Calculated properties

PET-MAD run on RhGeP(1 0 0) surface in P2_1/c finished: non-dissociative CH4 adsorption energy for structures optimised and evaluated with a machine-learning interatomic potential = -0.18 eV, machine-learned force field (MLFF) energy of side-by-side CH4 dissociation products at MLFF-optimized geometries = 0.94 eV
PET-MAD run on ScIrAs(1 0 0) surface in Pnma finished: non-dissociative CH4 adsorption energy for structures optimised and evaluated with a machine-learning interatomic potential = -0.42 eV, machine-learned force field (MLFF) energy of side-by-side CH4 dissociation products at MLFF-optimized geometries = -0.22 eV